Calculated properties

Task: estimate the DFT-HSE06 result for a neutral As monovacancy (VAs) (next to 1 Al and 3 Ga) in Ga<sub>2</sub>AlAs<sub>3</sub> [P2<sub>1</sub>, no. 4] (72-atom cell, from the pure elements) (remark: doubtful: it includes the strain energy of another functional's geometry).
Answer: energy of formation 3.96 eV

Task: estimate the DFT-PBEsol result for a neutral B vacancy (site 1 of 2) in Al3B2As5 [R3m] (70-atom cell, from the pure elements) (remark: doubtful: the cells may differ in a second way, such as a distortion that only some of them made, so their differences needn't come from the stated change).
Answer: energy of formation 0.47 eV

Task: estimate the DFT-r2SCAN result for a neutral Ge-on-Pt antisite (GePt) (site 3 of 3) in Ca<sub>2</sub>Pt<sub>4</sub>NiGe<sub>3</sub> [P-4m2, no. 115] (30-atom cell, from the pure elements).
Answer: energy of formation 1.06 eV

Task: estimate the DFT-PBEsol result for a neutral C interstitial (C<sub>i</sub>) in V<sub>3</sub>P [I-4, no. 82] (32-atom cell, from the pure elements).
Answer: energy of formation 0.94 eV

Task: estimate the r2SCAN+D3(BJ)-ATM result for a neutral N monovacancy (VN) (site 2 of 2) in ordered Sc<sub>0.5</sub>In<sub>0.5</sub>N [Pmc2<sub>1</sub>, no. 26] (32-atom cell, from the pure elements) (remark: doubtful: it includes the strain energy of another functional's geometry).
Answer: energy of formation 2.77 eV

Task: estimate the DFT-HSE06 result for a neutral B monovacancy (VB) in YZrB<sub>4</sub> [P6/mmm, no. 191] (24-atom cell, from the pure elements) (remark: doubtful: it includes the strain energy of another functional's geometry).
Answer: energy of formation 3.71 eV

Q: What does DFT-r2SCAN give for a neutral Ta monovacancy (VTa) in ScTaC<sub>2</sub> [Pmmn, no. 59] (32-atom cell, from the pure elements)?
A: The energy of formation is 9.57 eV.

Q: What does HSE06+D3(BJ) give for a neutral Se monovacancy (VSe) (3-fold site) in Zr<sub>5</sub>P<sub>2</sub>Se<sub>4</sub> [C2/m, no. 12] (33-atom cell, from the pure elements) (remark: doubtful: it includes the strain energy of another functional's geometry)?
A: The energy of formation is 3.49 eV.

Q: What does r2SCAN+SOC give for a neutral C monovacancy (v<sub>C</sub>) (site 3 of 4) in Ta<sub>7</sub>VC<sub>8</sub> [P-1, no. 2] (32-atom cell, from the pure elements) (remark: doubtful: it includes the strain energy of another functional's geometry)?
A: The energy of formation is 0.66 eV.

Q: What does rev-vdW-DF2 give for a neutral Li interstitial in Cd2Hg3S3Se2 [Imm2] (30-atom cell, from the pure elements) (remark: doubtful: it includes the strain energy of another functional's geometry)?
A: The energy of formation is -0.73 eV.

Q: What does DFT (LDA) give for a neutral Cl-on-S antisite (ClS) in Mn<sub>2</sub>SCl<sub>2</sub> [C2/m, no. 12] (30-atom cell, from the pure elements) (remark: doubtful: it includes the strain energy of another functional's geometry)?
A: The energy of formation is 0.51 eV.

Q: What does DFT-r2SCAN give for a neutral Fe-on-C antisite in YScFe2CGe2 [Cm] (28-atom cell, from the pure elements)?
A: The energy of formation is 3.43 eV.

Q: What does BEEF-vdW give for a neutral P monovacancy (VP) (site 2 of 2) in ordered TaAs<sub>0.4</sub>P<sub>0.6</sub> [P-6m2, no. 187] (30-atom cell, from the pure elements) (remark: doubtful: it includes the strain energy of another functional's geometry)?
A: The energy of formation is 4.42 eV.

Task: estimate the r2SCAN+D3(BJ) result for a neutral Se-on-Al antisite (SeAl) in InAlSe<sub>3</sub> [Cmc2<sub>1</sub>, no. 36] (30-atom cell, from the pure elements).
Answer: energy of formation 3.81 eV

Q: What does MACE-MPA-0 (machine-learned potential) give for a neutral Hf-on-Co antisite (HfCo) in ScHfCo<sub>2</sub> [P4/mmm, no. 123] (32-atom cell, from the pure elements)?
A: The energy of formation is 2.45 eV.

Q: What does SCAN+rVV10 give for a neutral Ga-on-P antisite (GaP) (site 3 of 3) in Ga<sub>3</sub>P<sub>2</sub>As [C222, no. 21] (24-atom cell, from the pure elements) (remark: doubtful: it includes the strain energy of another functional's geometry)?
A: The energy of formation is 2.14 eV.

Q: What does DFT-PBEsol give for a neutral Ta-on-Rh antisite (Ta<sub>Rh</sub>) in Ta<sub>3</sub>V<sub>3</sub>Rh<sub>2</sub> [R32, no. 155] (32-atom cell, from the pure elements)?
A: The energy of formation is 1.64 eV.

Q: What does DFT-PBEsol give for a neutral Ge-on-Si antisite (GeSi) in ordered TiSi<sub>0.5</sub>Ge<sub>0.5</sub> [Pmmm, no. 47] (32-atom cell, from the pure elements)?
A: The energy of formation is 0.08 eV.

Q: What does HSE06+D3(BJ) give for a neutral Se monovacancy (VSe) in Ta<sub>3</sub>WS<sub>6</sub>Se<sub>2</sub> [Imm2, no. 44] (24-atom cell, from the pure elements) (remark: doubtful: it includes the strain energy of another functional's geometry)?
A: The energy of formation is 2.57 eV.

Task: estimate the DFT-r2SCAN result for a neutral Pt vacancy in CoPtNiSi3 [R3m] (24-atom cell, from the pure elements).
Answer: energy of formation 1.91 eV

Task: estimate the r2SCAN+rVV10+SOC result for a neutral Cu vacancy (next to 4 Cu and 8 Rh) in Rh4Cu5 [I4/mmm] (27-atom cell, Rh-rich).
Answer: energy of formation 1.58 eV

Task: estimate the DFT-PBEsol result for a neutral Sb vacancy in Al3AsSb2 [I-4m2] (54-atom cell, from the pure elements) (remark: doubtful).
Answer: energy of formation 3.08 eV

Q: What does DFT (LDA) give for a neutral Pt monovacancy (VPt) in CaPt<sub>4</sub>P<sub>2</sub> [P4<sub>2</sub>/mnm, no. 136] (28-atom cell, from the pure elements) (remark: doubtful: it includes the strain energy of another functional's geometry)?
A: The energy of formation is 1.13 eV.

Task: estimate the DFT-PBEsol result for a neutral Nb-on-Sc antisite (NbSc) in ScNbPd<sub>6</sub> [P4/mmm, no. 123] (32-atom cell, from the pure elements).
Answer: energy of formation 2.81 eV

Task: estimate the DFT-PBEsol result for a neutral Al-on-U antisite (AlU) in UAu<sub>2</sub>Al<sub>2</sub> [Cmme, no. 67] (30-atom cell, from the pure elements) (remark: not the ground state).
Answer: energy of formation 1.03 eV

Q: What does PET-OMat-S (machine-learned potential) give for a neutral Sb monovacancy (VSb) (site 3 of 3) in ordered CoAs<sub>0.25</sub>Sb<sub>0.75</sub> [Pmm2, no. 25] (32-atom cell, from the pure elements)?
A: The energy of formation is 2.43 eV.

Q: What does DFT-PBEsol give for a neutral O interstitial (O<sub>i</sub>) in ScGa<sub>3</sub>Al<sub>2</sub>N<sub>6</sub> [P-4m2, no. 115] (48-atom cell, from the pure elements)?
A: The energy of formation is -0.40 eV.

Q: What does r2SCAN-L give for a neutral Sr-on-Al antisite (SrAl) in Sr<sub>3</sub>NbAl<sub>2</sub>O<sub>9</sub> [P-3m1, no. 164] (45-atom cell, from the pure elements) (remark: doubtful: it includes the strain energy of another functional's geometry)?
A: The energy of formation is 7.77 eV.

Q: What does PET-OMat-S (machine-learned potential) give for a neutral La monovacancy (VLa) in La<sub>2</sub>ScRh<sub>4</sub>P<sub>3</sub> [P-4m2, no. 115] (30-atom cell, from the pure elements)?
A: The energy of formation is 3.53 eV.

Task: estimate the DFT-r2SCAN result for a neutral Se monovacancy (VSe) (site 5 of 5) in SnGe<sub>5</sub>SSe<sub>5</sub> [Pm, no. 6] (24-atom cell, from the pure elements).
Answer: energy of formation 2.54 eV

Task: estimate the DFT-PBEsol result for a neutral Cu monovacancy (VCu) (next to 8 Cu and 4 Pd) in Pd<sub>4</sub>Cu<sub>5</sub> [Immm, no. 71] (27-atom cell, Cu-rich).
Answer: energy of formation 1.41 eV

Task: estimate the r2SCAN+SOC result for a neutral Pt interstitial in Y2Pt4CuGe3 [P-4m2] (30-atom cell, from the pure elements) (remark: doubtful: it includes the strain energy of another functional's geometry).
Answer: energy of formation 1.09 eV